First-principles data

HSE06+D3(BJ) gives a nanosheet of AsBiF₂N₂ a conduction band minimum below the vacuum level of 3.19 eV. WC predicts that a nanosheet of magnesium chloride has a conduction band minimum below the vacuum level of 2.21 eV. PBEsol gives a nanosheet of BiSb₃Se₂Te₄ a conduction band minimum below the vacuum level of 4.56 eV. PBEsol gives a nanosheet of Bi₂MnTe₄ a conduction band minimum below the vacuum level of 4.16 eV. rev-vdW-DF2 predicts that a sheet of CdZnCl4 has a conduction band minimum below the vacuum level of 4.09 eV. PBE gives a nanosheet of Br₄Hf₂N₄TiZr (remark: doubtful) a conduction band minimum below the vacuum level of 4.99 eV. HSE06@PBE gives a sheet of MoSe2 a conduction band minimum below the vacuum level of 3.33 eV. r2SCAN+rVV10 gives a nanosheet of Pb₃S₈Zr a conduction band minimum below the vacuum level of 6.70 eV. PBEsol gives a nanosheet of MoS₄Se₂W₂ (remark: doubtful) a conduction band minimum below the vacuum level of 4.11 eV. PBEsol gives a sheet of P2Se3 a conduction band minimum below the vacuum level of 3.68 eV. PBEsol gives a nanosheet of CGe₂O₂ a conduction band minimum below the vacuum level of 5.83 eV. LDA gives a nanosheet of HfS₈Sn₃ (+2% biaxial strain in its plane) a conduction band minimum below the vacuum level of 6.12 eV. PBEsol predicts that a sheet of HgAu2SiS4 has a conduction band minimum below the vacuum level of 4.41 eV. r2SCAN predicts that a nanosheet of hafnium trisulfide (+0.8% biaxial strain in its plane) has a conduction band minimum below the vacuum level of 4.71 eV. PBEsol gives a nanosheet of magnesium oxide a conduction band minimum below the vacuum level of 1.97 eV. rev-vdW-DF2 predicts that a sheet of GeBiSbS4 (remark: doubtful) has a conduction band minimum below the vacuum level of 6.22 eV. r2SCAN predicts that a nanosheet of SSeZr (remark: doubtful) has a conduction band minimum below the vacuum level of 5.07 eV. r2SCAN predicts that a nanosheet of BiSbSe₃ (-1% biaxial strain in its plane) (remark: doubtful) has a conduction band minimum below the vacuum level of 4.77 eV. PBEsol predicts that a nanosheet of HfSe₆TiZr (+1.2% biaxial strain in its plane) has a conduction band minimum below the vacuum level of 5.35 eV. r2SCAN gives a nanosheet of BiGaGeSe₄ (on the lattice of GeBiSbSe4) a conduction band minimum below the vacuum level of 5.15 eV. rev-vdW-DF2 gives a nanosheet of Ge₂SSe (+4% uniaxial strain along a shortest lattice vector) a conduction band minimum below the vacuum level of 3.72 eV. PBEsol predicts that a nanosheet of PtS₂Se₂Zr (-0.75% biaxial strain in its plane) (remark: doubtful) has a conduction band minimum below the vacuum level of 4.74 eV. LDA predicts that a nanosheet of Bi₂GeTe₄ has a conduction band minimum below the vacuum level of 4.45 eV. LDA gives a nanosheet of HfPtS₂Se₂ (+0.8% biaxial strain in its plane) (remark: doubtful) a conduction band minimum below the vacuum level of 5.44 eV. PBEsol gives a sheet of GeSb2Te4 (+1% biaxial strain in its plane) (remark: doubtful) a conduction band minimum below the vacuum level of 4.37 eV. HSE06@PBE predicts that a sheet of GaSe (-3% uniaxial strain in its plane, at right angles to a shortest lattice vector) has a conduction band minimum below the vacuum level of 3.59 eV. MS2 gives a sheet of VSSe (on the lattice of MoSSe) a conduction band minimum below the vacuum level of 5.52 eV. r2SCAN gives a nanosheet of ferric chloride (remark: not the ground state) a conduction band minimum below the vacuum level of 6.51 eV. LDA predicts that a sheet of CdTeMoO6 has a conduction band minimum below the vacuum level of 5.07 eV. RPBE gives a sheet of In2SbBr (on the lattice of In2SbCl) a conduction band minimum below the vacuum level of 3.19 eV. r2SCAN+rVV10 gives a nanosheet of Bi₃SbTe₆ a conduction band minimum below the vacuum level of 4.27 eV. r2SCAN predicts that a nanosheet of zinc iodide has a conduction band minimum below the vacuum level of 3.04 eV.